| Crystal | Case | Method | Remark | Transition-state energy referenced to the reactants at infinite separation [eV] | Shift of the transition-state energy by the inhibitor, inhibited less uninhibited surface, each at its best site [eV] |
|---|---|---|---|---|---|
| clean Mo(110) surface | reaction Mo(CO)6 → Mo(CO)5* + CO* at a full inhibitor layer of 1,2,4-triazole (bound by triazole → C2H3N3*; 2.6 per nm²), supercell area of 1.54 nm² | r2SCAN+rVV10 | not checked against measurements; the inhibitors move aside, over an unknown barrier; the top may be a constrained point on the way into the layer | -0.46 | 4.86 |